First-principles data

Within HSE06, the (100) surface of YWN3 [Ama2] (7.5 Å film) is found to have a computed minimum direct band gap of 3.447 eV. Ge substituting for Sb (Ge(Sb)) in F5Rb2Sb [#63] (1 in 4) was studied in PET-OMat-S (machine-learned potential), where its substitutional energy equals 1.04 eV. ordered In2.5Ga0.5N2As [#1] was studied in HSE06, where its density of states within about 0.4 eV of the Fermi energy equals 0.050 states/eV per atom. a Bi2O2Se(001) slab [#15] (11.5 Å film) was studied in r²SCAN, where its conduction band minimum below the vacuum level equals 4.21 eV.